low quartz (silica), Sn substituting for Si complexed with an O interstitial, lowest-energy structure taken separately for each charge
functional: DFT-r2SCAN
remark: not checked against measurements
transition level above valence band (+1/0): 0.85 eV
pressure coefficient of the transition level's height above the valence band (+1/0): 8 meV/GPa
pressure coefficient of the transition level's depth below the conduction band (+1/0): 85 meV/GPa

Cr on W's site in free-standing monolayer WSSe (Janus 2H)
functional: r2SCAN+rVV10
remark: such values missed their lab check
transition level above valence band (-1/-2): 2.58 eV
transition level below conduction band (-1/-2): -0.73 eV
transition level relative to the vacuum level (-1/-2): -3.09 eV

ZnTe (space group F-43m), vacancy of Te, net spin 1 μB at charge +1 and 0 μB at charge 0
functional: DFT-HSE06
remark: one charge is never the lowest (negative U)
transition level above valence band (+1/0): 0.56 eV
transition level below conduction band (+1/0): 1.68 eV

disilicon dinitride oxide (space group Cmc2_1, no. 36), Sb substituting for Si, spin state with total moment 0 μB for defect charge +1 and 1 μB for defect charge 0
functional: DD-r2SCAN
transition level above valence band (+1/0): 4.04 eV
transition level below conduction band (+1/0): 4.01 eV

hafnium oxide (space group Pca2_1, no. 29), Sr substituting for Hf complexed with Y substituting for Hf, lowest-energy structure taken separately for each charge
functional: DFT-HSE06
remark: the pair may not be bound; its two charges lie on unlike sites or axes; not checked against measurements
transition level above valence band (-1/-3): 1.44 eV
pressure coefficient of the transition level's height above the valence band (-1/-3): 9 meV/GPa
pressure coefficient of the transition level's depth below the conduction band (-1/-3): -1 meV/GPa

an extra La atom in amorphous SiO2 of ordinary density, built by bond switching, mean over cells' lowest sites
functional: r2SCAN+rVV10 on r2SCAN geometries
remark: not checked against measurements; the glass is a bond-switching model
transition level above valence band (+3/+2): 2.20 eV
transition level above valence band (+2/+1): 2.55 eV
transition level above valence band (+1/0): 4.99 eV

α-alumina (space group R-3c, no. 167), Pt interstitial, spin state with total moment 0 μB for defect charge +4 and 1 μB for defect charge +3
functional: DFT-HSE06
remark: the same atoms are lower as another defect; an unsure charge correction
transition level above valence band (+4/+3): 2.17 eV
transition level below conduction band (+4/+3): 5.94 eV

rhombohedral lanthanum aluminate, F substituting for O complexed with the La vacancy, lowest-energy structure taken separately for each charge
functional: DD-r2SCAN
remark: not checked against measurements
transition level above valence band (0/-1): 1.00 eV

wurtzite indium nitride (space group P6_3mc, no. 186), Br substituting for N
functional: DD-RSH-CAM + a hydrogenic model with r2SCAN's band mass
remark: an unsure finite-size correction; this method missed its lab check
transition level above valence band (+2/+1): 0.66 eV
transition level below conduction band (+2/+1): 0.02 eV
transition level above valence band (+1/0): 0.68 eV
transition level below conduction band (+1/0): 0.00 eV

baddeleyite (zirconia), Ca substituting for Zr complexed with a H interstitial, lowest-energy structure taken separately for each charge
functional: DFT-HSE06
remark: the pair may not be bound; not checked against measurements
transition level above valence band (-1/-3): 4.50 eV
pressure coefficient of the transition level's height above the valence band (-1/-3): 9 meV/GPa
pressure coefficient of the transition level's depth below the conduction band (-1/-3): -13 meV/GPa

alpha-NbO2 (space group I41/a), C on O's site, on the 16f site with 3 Nb neighbours at a mean 2.04 Å
functional: DD-RSH-CAM
remark: a lower state may be missing; a charge may not be stable
transition level above valence band (0/-1): 0.98 eV
transition level below conduction band (0/-1): 0.55 eV
transition level above valence band (-1/-2): 1.05 eV
transition level below conduction band (-1/-2): 0.48 eV

silicon-I, substitutional In atom complexed with an O interstitial, spin state with total moment 1 μB for defect charge 0 and 0 μB for defect charge -1
functional: HISS
remark: the pair isn't bound at some charges; this method missed its lab check
transition level above valence band (0/-1): 0.49 eV
transition level below conduction band (0/-1): 0.93 eV

beta-gallium oxide (space group C2/m, no. 12), Ti substituting for Ga complexed with a H interstitial, gallium site having 6 oxygen neighbours, mean distance 2.00 Å, excess of spin-up over spin-down worth 0 μB at charge +2 and 1 μB at charge +1, charge +1 relaxed to a metastable form
functional: DD-r2SCAN
remark: the pair isn't bound at some charges
transition level above valence band (+2/+1): 3.65 eV
transition level below conduction band (+2/+1): 1.89 eV

w-aluminum nitride, Tc substituting for Al, total magnetic moment 0 μB for q = 0 and 1 μB for q = -1, metastable configuration at q = -1
functional: HISS
remark: this method missed its lab check
transition level above valence band (0/-1): 4.72 eV
transition level below conduction band (0/-1): 1.89 eV

MgZn7Se8 (space group F-43m), Ir on Mg's site, an ordered alloy
functional: r2SCAN with HSE06 band edges
remark: spin-orbit coupling matters here, and is left out; less sure for a partly filled d or f shell; the host's gap may be too narrow
transition level above valence band (+2/+1): 0.40 eV
transition level below conduction band (+2/+1): 2.10 eV
transition level above valence band (+1/0): 0.92 eV
transition level below conduction band (+1/0): 1.57 eV
transition level above valence band (0/-1): 2.32 eV
transition level below conduction band (0/-1): 0.18 eV

4H-silicon carbide, C interstitial complexed with a C interstitial, lowest-energy structure taken separately for each charge
functional: DD-r2SCAN
remark: not checked against measurements
transition level above valence band (+1/0): 0.88 eV
pressure coefficient of the transition level's height above the valence band (+1/0): 8 meV/GPa
pressure coefficient of the transition level's depth below the conduction band (+1/0): -5 meV/GPa